Calculated properties

DFT-r2SCAN gives Ti5C4O [R-3m, #166] a Ti 3d partial density of states at the Fermi level per eV per Ti atom of 0.62, a C 2p partial density of states at the Fermi level per eV per C atom of 0.23 and an O 2p partial density of states at the Fermi level per eV per O atom of 0.12.
DFT-r2SCAN predicts that La3Cu4Ge2 [C2/m] has a 44 component of the elastic stiffness tensor in Voigt notation of 40.0 GPa, a 55 component of the elastic stiffness tensor in Voigt notation of 33.2 GPa, a 66 component of the elastic stiffness tensor in Voigt notation of 33.0 GPa, a 15 component of the elastic stiffness tensor in Voigt notation of -12.1 GPa, a 25 component of the elastic stiffness tensor in Voigt notation of -0.9 GPa and a 35 component of the elastic stiffness tensor in Voigt notation of -9.3 GPa.
DFT-HSE06 gives NaGeSbO5 [Pna21] a calculated bandgap of 4.46 eV.
r2SCAN+U shifted to the HSE06 gap predicts that Sr3CoPtO6 [C2/c, #15] has a refractive index along the b axis at 589 nm of 2.08, a refractive index at 589 nm at 34° to the c axis of 2.08 and a n(589 nm) at 37° from the a axis of 2.18.
DFT-r2SCAN predicts that Ag3Au4 [I4/mmm] has an Ag 4d PDOS per atom integrated over occupied states of 9.9, an E_F-referenced center of mass of the occupied Ag 4d partial DOS of -4.64 eV, an Au 5d PDOS per atom integrated over occupied states of 9.8 and an E_F-referenced center of mass of the occupied Au 5d partial DOS of -4.24 eV.
r2SCAN+rVV10 predicts that Zr2Te [C2/m, #12] has an abs. cross section per particle volume (small sphere in water, 400–700 nm) of 15 μm²/μm³ and an abs. cross section per particle volume (small sphere in water, 700–1350 nm) of 6.4 μm²/μm³.
DFT-r2SCAN gives TaNbIrPt [Pmmm] an absolute value of eQV_zz/h at the niobium nucleus of 8.40 MHz and a Nb NQR frequency ν_NQR (highest line) of 1.40 MHz.
r2SCAN+U+rVV10 shifted to the HSE06 gap gives SnV3Cl8 [R-3m, #166] an ordinary refractive index at 589 nm of 2.03 and a refractive index n_c at 589 nm of 1.93.
DFT-r2SCAN predicts that CaLa [Pmmn, #59] has a volume per atom of 40.2 Å³ per atom.
DFT-r2SCAN gives SrAg2Au [Cmcm, #63] an enthalpy of formation of -0.40 eV atom⁻¹.
DFT-r2SCAN gives La2Sc4Si3O2 [I4/mmm, #139] an unscreened Drude ħω_p of 1.95 eV, a lowest principal unscreened plasma frequency of 1.38 eV, a lowest plasmon energy of 14.08 eV, a solar absorptance at zero transmittance of 57 %, a visible light transmittance of a 10 nm film of 33 % and a hyperbolic window width of 0.00 eV.
r2SCAN+rVV10 predicts that peretaite (CaSb4O4(SO4)2(OH)2·2H2O) has a 11 component of the elastic stiffness tensor in Voigt notation of 83.8 GPa, a 12 component of the elastic stiffness tensor in Voigt notation of 13.9 GPa, a 13 component of the elastic stiffness tensor in Voigt notation of 50.7 GPa, a 22 component of the elastic stiffness tensor in Voigt notation of 78.4 GPa, a 23 component of the elastic stiffness tensor in Voigt notation of 23.2 GPa and a 33 component of the elastic stiffness tensor in Voigt notation of 109 GPa.
DFT-r2SCAN gives ScHfRu2 [P4/mmm, #123] an electric field gradient V_zz at Sc of -0.16 ×10²¹ V/m², an electric field gradient asymmetry η at the scandium nucleus of 0.00, an absolute value of eQV_zz/h at the scandium nucleus of 0.829 MHz, a Sc NQR frequency ν_NQR (highest line) of 0.178 MHz, an electric field gradient V_zz at Hf of 2.27 ×10²¹ V/m² and an electric field gradient asymmetry η at the hafnium nucleus of 0.00.
DFT-r2SCAN gives WFe4Rh [F-43m, #216] a real part ε_1 of the complex permittivity for 633 nm light of -0.71 and an imaginary part of the relative permittivity at 633 nm of 38.
DFT-r2SCAN predicts that Nb2VMn5B2 [P4/mbm, #127] has an enthalpy of formation of -0.28 eV atom⁻¹.
DFT-r2SCAN gives Sc4NSe2S [P2/m, #10] a Sc 3d PDOS per atom integrated over occupied states of 1.7, an E_F-referenced center of mass of the occupied Sc 3d partial DOS of -3.17 eV, a N 2p PDOS per atom integrated over occupied states of 4.3, an E_F-referenced center of mass of the occupied N 2p partial DOS of -4.38 eV, a Se 4p PDOS per atom integrated over occupied states of 4.8 and an E_F-referenced center of mass of the occupied Se 4p partial DOS of -4.53 eV.
r2SCAN+U gives Rb3ZnNi2F9 [P-3m1] a volume per atom of 13.7 Å³ per atom.
DFT-r2SCAN gives YNi2GaSi [P4/nmm, #129] an Y 4d partial density of states at the Fermi level per eV per Y atom of 0.71, a Ni 3d partial density of states at the Fermi level per eV per Ni atom of 0.60, a Ga 4s partial density of states at the Fermi level per eV per Ga atom of 0.029, a Ga 4p partial density of states at the Fermi level per eV per Ga atom of 0.42 and a Si 3p partial density of states at the Fermi level per eV per Si atom of 0.42.
DFT-r2SCAN predicts that LaPd2In [P63/mmc, #194] has an abs. cross section per particle volume (small sphere in water, 400–700 nm) of 25 μm²/μm³ and an abs. cross section per particle volume (small sphere in water, 700–1350 nm) of 5.8 μm²/μm³.
DFT-r2SCAN predicts that Ca2ZnRhO6 [C2/m] has a density-of-states mass of conduction electrons of 3.2 m_e, a N_c at 300 K of 1.4e+20 cm⁻³, a spacing of the two lowest conduction bands in the spin channel of the CBM of 0.10 eV, an effective mass of holes of 2.6 m_e, a m_h* (DOS) of 2.5 m_e and a N_v at 300 K of 9.8e+19 cm⁻³.
r2SCAN+U gives RbMnPO4 [P21, #4] an average Bader volume of Rb of 26.6 Å3, an average Bader volume of Mn of 12.3 Å3, an average Bader volume of P of 2.8 Å3 and an average Bader volume of O of 17.3 Å3.
DFT-r2SCAN gives Ca4SiP4 [P-43n, #218] a Pugh ratio (K/G) of 1.58, a longitudinal sound velocity of 6.74 km s⁻¹, a shear wave velocity of 3.95 km s⁻¹, a mean sound velocity v_m of 4.38 km s⁻¹, a characteristic Debye temperature Θ of 457 K and a κ_L,min of 1.0 W m⁻¹ K⁻¹.
DFT-r2SCAN predicts that LaRhIn [C2/m, #12] has a La–Rh nearest-neighbor distance of 2.69 angstrom and a Rh–In nearest-neighbor distance of 2.74 angstrom.
r2SCAN+U+rVV10 predicts that TlCrCl3 [Pnma, #62] has a Cr–Cl nearest-neighbor distance of 2.36 angstrom and a Tl–Cl nearest-neighbor distance of 3.22 angstrom.